DFT (r2SCAN) run on hexagonal Mg6AuBi2 (space group P-62m, hexagonal) finished: imaginary dielectric function ε_2 (interband only) at 0.5 eV = 9.2, imaginary dielectric function ε_2 (interband only) at 0.75 eV = 7.8, imaginary dielectric function ε_2 (interband only) at 1 eV = 14, imaginary dielectric function ε_2 (interband only) at 1.25 eV = 28, imaginary dielectric function ε_2 (interband only) at 1.5 eV = 22, imaginary dielectric function ε_2 (interband only) at 2 eV = 32
DFT (r2SCAN) run on orthorhombic Pd6PtCu5 (space group Cmmm, orthorhombic) finished: first-neighbor distance r(Pd–Cu) = 2.60 Å, first-neighbor distance r(Pd–Pt) = 2.70 Å
DFT (r2SCAN) run on cubic Cs3CrH6 (space group Fm-3m, cubic) finished: ΔE_hull = 0.0 meV per atom, atomisation energy per atom = 2.24 eV atom⁻¹, density = 3.85 g/cm3
r²SCAN+rVV10 run on orthorhombic Y4Sb3S (space group Cmmm, orthorhombic) finished: (ρλ)_max (worst transport axis) = 29.1 ×10⁻¹⁶ Ω m²
DFT (r2SCAN) run on tetragonal Mg5Pd4Al4 (space group I4/m, tetragonal) finished: 4d orbital population per Pd atom (occupied states) = 9.5, E_F-referenced center of mass of the occupied Pd 4d partial DOS = -3.90 eV, 3p orbital population per Al atom (occupied states) = 2.5, E_F-referenced center of mass of the occupied Al 3p partial DOS = -3.82 eV
DFT (r2SCAN) run on orthorhombic Ta6NiRu5 (space group Immm, orthorhombic) finished: reflectance at a wavelength of 450 nm = 56 %, reflectance at a wavelength of 550 nm = 52 %, reflectance at a wavelength of 633 nm = 53 %, reflectance at a wavelength of 650 nm = 53 %
r²SCAN+U+rVV10 run on RbCr2Cl6 (space group P-31m) finished: absolute value of eQV_zz/h at the chromium nucleus = 19.5 MHz, highest NQR transition frequency for Cr = 9.75 MHz, V_zz(Cl) = 11.6 ×10²¹ V/m², EFG asymmetry parameter η at the Cl site = 0.62, absolute value of eQV_zz/h at the chlorine nucleus = 22.9 MHz, highest NQR transition frequency for Cl = 12.2 MHz
DFT (r2SCAN) run on tetragonal VMn2CoIr2Ga2 (space group P-4m2, tetragonal) finished: unscreened free-carrier plasma energy ħω_p = 3.47 eV, minimum unscreened plasma energy over polarizations = 3.05 eV, energy of the lowest-lying plasmon = 19.57 eV, opaque-surface solar absorptance α_sol = 48 %, T_vis of a 10 nm film = 22 %, width of the photon-energy range with hyperbolic dispersion = 0.00 eV
DFT (r2SCAN) run on monoclinic Cs6Au5I (space group C2/m, monoclinic) finished: average Bader volume per Cs atom = 41.7 Å3, average Bader volume per Au atom = 53.8 Å3, average Bader volume per I atom = 62.5 Å3
DFT (r2SCAN) run on triclinic Cs(H2SeO3)(HSeO3) (space group P1, triclinic) finished: ΔE_hull = 0.0 meV per atom, atomisation energy per atom = 3.58 eV atom⁻¹, density = 3.76 g/cm3
DFT (r2SCAN) run on tetragonal ZrW6Mo (space group P4/mmm, tetragonal) finished: calculated band-gap energy = 0.00 eV
r²SCAN+U run on NiGeF6 (space group P-31c) finished: electron DOS effective mass = 13 mₑ, N_C (300 K) = 1.1e+21 cm⁻³, energy offset of the next same-spin conduction band = 0.11 eV, DOS effective mass m*_DOS (holes) = 46 mₑ, valence band effective density of states N_v at 300 K = 7.8e+21 cm⁻³, energy separation to the next valence band of the same spin = 0.00 eV
r²SCAN+rVV10 run on Rb2PdBr2Cl2 (space group Cmmm) finished: absolute value of eQV_zz/h at the bromine nucleus = 282 MHz, highest NQR transition frequency for Br = 141 MHz, V_zz(Cl) = 17.4 ×10²¹ V/m², EFG asymmetry parameter η at the Cl site = 0.18, absolute value of eQV_zz/h at the chlorine nucleus = 34.4 MHz, highest NQR transition frequency for Cl = 17.3 MHz
DFT (r2SCAN) run on Ag7Al3 (space group Pmm2) finished: 4d orbital population per Ag atom (occupied states) = 9.8, E_F-referenced center of mass of the occupied Ag 4d partial DOS = -5.17 eV, 3p orbital population per Al atom (occupied states) = 2.4, E_F-referenced center of mass of the occupied Al 3p partial DOS = -4.11 eV
hybrid DFT (HSE06) run on monoclinic K3BiNi2O6 (space group C2/m, monoclinic) finished: calculated band-gap energy = 2.82 eV
DFT (r2SCAN) run on SrLa2Rh4As4 (space group Pmmm) finished: Sr-4d N(E_F) per eV per Sr atom = 0.27, La-5d N(E_F) per eV per La atom = 0.35, La-4f N(E_F) per eV per La atom = 0.068, Rh-4d N(E_F) per eV per Rh atom = 0.52, As-4s N(E_F) per eV per As atom = 0.015, As-4p N(E_F) per eV per As atom = 0.34
DFT (r2SCAN) run on Ti6C2O2N (space group C2/m) finished: 3d orbital population per Ti atom (occupied states) = 2.7, E_F-referenced center of mass of the occupied Ti 3d partial DOS = -3.21 eV, 2p orbital population per C atom (occupied states) = 3.4, E_F-referenced center of mass of the occupied C 2p partial DOS = -4.15 eV, 2p orbital population per O atom (occupied states) = 5.0, E_F-referenced center of mass of the occupied O 2p partial DOS = -7.35 eV
r²SCAN shifted to the HSE06 gap + spin-orbit coupling run on cubic Fr2TlYI6 (space group Fm-3m, cubic) finished: direct optical absorption onset E_onset at 10 μm⁻¹ = 3.80 eV, linear absorption coefficient (direct transitions, 589 nm) = 0.00 per μm, maximum theoretical PV efficiency for a 0.5-micrometer-thick absorber (direct absorption only) = 1.3 %
DFT (r2SCAN) run on tetragonal BaIn7 (space group P4/mmm, tetragonal) finished: (ρλ)_max (worst transport axis) = 62.7 ×10⁻¹⁶ Ω m²
r²SCAN+rVV10 run on BaCuScTe2Se (space group Cmcm) finished: effective mass of electrons = 0.53 mₑ
DFT (r2SCAN) run on tetragonal LaAg2Al2 (space group P4/nmm, tetragonal) finished: average QTAIM charge of La = 1.53 e, average QTAIM charge of Ag = -1.69 e, average QTAIM charge of Al = 0.92 e
DFT (r2SCAN) run on monoclinic La2Au2In3 (space group C2/m, monoclinic) finished: Fermi-level density of states = 0.66 per eV per atom
r²SCAN + spin-orbit coupling run on tetragonal ordered Sr0.25Ca0.75S (space group P4/mmm, tetragonal) finished: split-off energy Δ_so = 0.096 eV, valence-band spin splitting Δ_v = 0.00 meV, coefficient α of the SOC-induced valence-band spin splitting = 0.00 eV Å, conduction-electron spin splitting = 0.00 meV, conduction band spin splitting parameter α_c = 0.00 eV Å
DFT (r2SCAN) run on hexagonal Y3Mg3Pd2Zn (space group P-62m, hexagonal) finished: incompressibility = 69 GPa
DFT (r2SCAN) run on orthorhombic Ti5RhGa6 (space group Immm, orthorhombic) finished: Ti-3d N(E_F) per eV per Ti atom = 1.07, Rh-4d N(E_F) per eV per Rh atom = 0.99, Ga-4s N(E_F) per eV per Ga atom = 0.033, Ga-4p N(E_F) per eV per Ga atom = 0.17
DFT (r2SCAN) run on CaYZnIn (space group F-43m) finished: Re ε_r at 633 nm wavelength = 5.1, imaginary part of the dielectric constant at a wavelength of 633 nm = 21
r²SCAN+rVV10 run on double perovskite Cs2NaScCl6 (space group Fm-3m, cubic) finished: electron DOS effective mass = 14 mₑ, N_C (300 K) = 1.3e+21 cm⁻³, gap to the next-higher conduction band = 0.00 eV, valence-band hole effective mass = 2.3 mₑ, DOS effective mass m*_DOS (holes) = 8.5 mₑ, valence band effective density of states N_v at 300 K = 6.2e+20 cm⁻³
DFT (r2SCAN) run on rhombohedral Sc2Co2Zn15 (space group R-3m, rhombohedral) finished: average Bader volume per Sc atom = 12.7 Å3, average Bader volume per Co atom = 14.1 Å3, average Bader volume per Zn atom = 14.8 Å3
DFT (r2SCAN) run on SrLaAuZn (space group F-43m) finished: atomic volume = 27.2 Å^3/atom
DFT (r2SCAN) run on Lu5NiPb3 (space group P63/mcm) finished: imaginary dielectric function ε_2 (interband only) at 3 eV = 14, imaginary dielectric function ε_2 (interband only) at 5 eV = 8.3
DFT (r2SCAN) run on tetragonal Mn3Fe4 (space group I4/mmm, tetragonal) finished: volume-specific absorption cross-section σ_abs/V of a small sphere in H₂O (400–700 nm) = 13 μm²/μm³, volume-specific absorption cross-section σ_abs/V of a small sphere in H₂O (700–1350 nm) = 3.7 μm²/μm³
DFT (r2SCAN) run on tetragonal Sr2AgAu3Ga4 (space group P-4m2, tetragonal) finished: (ρλ)_max (worst transport axis) = 35.7 ×10⁻¹⁶ Ω m²